Simulation summary

Formula, Symmetry, Case, Functional, Remark, Result
La2Zn3Al6, P31m, "Hf substituting for La, 1 in 6", rev-vdW-DF2, -, "near-Fermi-level density of states (DOS, window half-width ≈ 0.4 eV) 0.268 states/eV per atom"
ZrMoSeTe3, P3m1, "neutral Zr-on-Mo antisite defect, supercell of 24 atoms", r²SCAN+rVV10, -, "near-Fermi-level density of states (DOS, window half-width ≈ 0.4 eV) 0.533 states/eV per atom"
HfSnS3Te, P3m1, "Cl substituting for S (site 1 of 3), 1 in 12", rVV10, -, "near-Fermi-level density of states (DOS, window half-width ≈ 0.4 eV) 0.515 states/eV per atom"
Pd2Au3In8, Cmmm, -, WC, -, "near-Fermi-level density of states (DOS, window half-width ≈ 0.4 eV) 0.363 states/eV per atom"
TiMoSe4, -, free-standing 2D crystal, DFT (r2SCAN), -, "near-Fermi-level density of states (DOS, window half-width ≈ 0.4 eV) 0.541 states/eV per atom"
ScRh3Si7, R-3c, "Ge replacing Si (8-fold site), sublattice concentration 1/28", DFT (r2SCAN), -, "near-Fermi-level density of states (DOS, window half-width ≈ 0.4 eV) 0.194 states/eV per atom"
La3TiSb5, P63/mcm, "Zr substituting for Ti, 1 in 4", DFT (r2SCAN), -, "near-Fermi-level density of states (DOS, window half-width ≈ 0.4 eV) 0.307 states/eV per atom"
Zr3O, P6322, "Mo replacing Zr, sublattice concentration 1/18", r²SCAN+SOC, -, "near-Fermi-level density of states (DOS, window half-width ≈ 0.4 eV) 0.628 states/eV per atom"
Ba2NiSbO6, Fm-3m, -, DFT (LDA), -, "near-Fermi-level density of states (DOS, window half-width ≈ 0.4 eV) 0.371 states/eV per atom"
W3MoSi2C6, P3m1, "neutral Si vacancy (site 1 of 2), supercell of 48 atoms", hybrid DFT (HSE06), -, "near-Fermi-level density of states (DOS, window half-width ≈ 0.4 eV) 0.323 states/eV per atom"
ZrNb3N4, P-6m2, -, DFT (r2SCAN), -, "near-Fermi-level density of states (DOS, window half-width ≈ 0.4 eV) 0.253 states/eV per atom"
Ti15In6BiAs2, Fmmm, -, DFT (r2SCAN), -, "near-Fermi-level density of states (DOS, window half-width ≈ 0.4 eV) 0.795 states/eV per atom; energy relative to the composition-weighted average of Ti5In2Bi and Ti5In2As in their I4/mmm forms 8.954 meV/atom"
D03 Fe3Ga, -, "Ni replacing Ga, with 25% nickel", optB88-vdW, -, "near-Fermi-level density of states (DOS, window half-width ≈ 0.4 eV) 1.072 states/eV per atom; spin polarization around the Fermi energy -35.65 %; total magnetization of the cell 26.2 Bohr magnetons; largest on-site spin moment 2.327 Bohr magnetons"
Cu2AsO4, I41/amd, "P replacing As, sublattice concentration 1/4", r²SCAN+D3(BJ), -, "near-Fermi-level density of states (DOS, window half-width ≈ 0.4 eV) 0.301 states/eV per atom; spin polarization around the Fermi energy -99.52 %; total magnetization of the cell 4 Bohr magnetons; largest on-site spin moment 0.400 Bohr magnetons"
MoB3, R-3m, "Ga substituting for B, 1 in 24", DFT (r2SCAN), -, "near-Fermi-level density of states (DOS, window half-width ≈ 0.4 eV) 0.132 states/eV per atom"
W2MnB2, P4/mbm, "Re replacing Mn, sublattice concentration 1/6", DFT (PBEsol), not the ground state, "near-Fermi-level density of states (DOS, window half-width ≈ 0.4 eV) 0.504 states/eV per atom; spin polarization around the Fermi energy 8.69 %; total magnetization of the cell 9.409 Bohr magnetons; largest on-site spin moment 1.741 Bohr magnetons"
CuCo2Te4, I41/amd, -, OFR2, -, "near-Fermi-level density of states (DOS, window half-width ≈ 0.4 eV) 0.398 states/eV per atom"
Y8Sn5Bi, I-4, "neutral Y vacancy (site 1 of 2), supercell of 28 atoms", hybrid DFT (HSE06), -, "near-Fermi-level density of states (DOS, window half-width ≈ 0.4 eV) 0.252 states/eV per atom"
Ca2Pd3Bi, R-3m, "Sr substituting for Ca, 25% Sr", vdW-DF-cx, -, "near-Fermi-level density of states (DOS, window half-width ≈ 0.4 eV) 0.449 states/eV per atom"
Au7Ag5, C2/m, -, DFT (r2SCAN), doubtful, "near-Fermi-level density of states (DOS, window half-width ≈ 0.4 eV) 0.242 states/eV per atom"
Fe2B, I4/mcm, "Ir replacing Fe, sublattice concentration 1/16", v2-sregTM, -, "near-Fermi-level density of states (DOS, window half-width ≈ 0.4 eV) 0.655 states/eV per atom; spin polarization around the Fermi energy -18.42 %; total magnetization of the cell 29.76 Bohr magnetons; largest on-site spin moment 2.098 Bohr magnetons"
Hf10VSnSb4, C2, "P replacing Sb, sublattice concentration 1/8", BEEF-vdW, -, "near-Fermi-level density of states (DOS, window half-width ≈ 0.4 eV) 0.820 states/eV per atom"
La4PtSeS2, P2/m, "neutral La vacancy (next to 1 Pt, 3 S and 2 Se), supercell of 32 atoms", DFT (r2SCAN), -, "near-Fermi-level density of states (DOS, window half-width ≈ 0.4 eV) 0.661 states/eV per atom"
TaW3S3Se5, Cm, "neutral Se vacancy (site 1 of 5), 24-atom cell", rVV10, -, "near-Fermi-level density of states (DOS, window half-width ≈ 0.4 eV) 0.384 states/eV per atom"
Ti2NbZn, I4/mmm, -, WC, -, "near-Fermi-level density of states (DOS, window half-width ≈ 0.4 eV) 1.051 states/eV per atom"
Fe6Pt3PdNi2, P4/mmm, "Cr replacing Fe (site 1 of 3), with 16.7% chromium", DFT (r2SCAN), -, "near-Fermi-level density of states (DOS, window half-width ≈ 0.4 eV) 0.744 states/eV per atom; spin polarization around the Fermi energy -34.71 %; total magnetization of the cell 21.13 Bohr magnetons; largest on-site spin moment 3.273 Bohr magnetons"
β-WP2, -, "Na replacing W, sublattice concentration 1/12", hybrid DFT (HSE06), -, "near-Fermi-level density of states (DOS, window half-width ≈ 0.4 eV) 0.143 states/eV per atom"
LaZrGe, I4/mmm, "neutral La vacancy, 30-atom cell", r²SCAN+SOC, -, "near-Fermi-level density of states (DOS, window half-width ≈ 0.4 eV) 1.068 states/eV per atom"
ScHfAg4, P4/mmm, "neutral Sc vacancy, 24-atom cell", r²SCAN+rVV10, -, "near-Fermi-level density of states (DOS, window half-width ≈ 0.4 eV) 0.510 states/eV per atom"
Y5As3, P-31m, "Si replacing As, sublattice concentration 1/18", DFT (r2SCAN), -, "near-Fermi-level density of states (DOS, window half-width ≈ 0.4 eV) 0.668 states/eV per atom"
MoPt2, Cmcm, -, DFT (r2SCAN), -, "near-Fermi-level density of states (DOS, window half-width ≈ 0.4 eV) 0.549 states/eV per atom"
NbMoC2, P-62m, -, DFT (r2SCAN), -, "near-Fermi-level density of states (DOS, window half-width ≈ 0.4 eV) 0.552 states/eV per atom; polycrystalline shear modulus in the Voigt-Reuss-Hill approximation 157.6 GPa; aggregate Young's modulus Y (VRH) 405.6 GPa; energy relative to the composition-weighted average of MoC and NbC in their P-6m2 forms 13.33 meV/atom; Hill-averaged Poisson ratio 0.287; longitudinal sound speed in the polycrystalline material 8.077 km/s"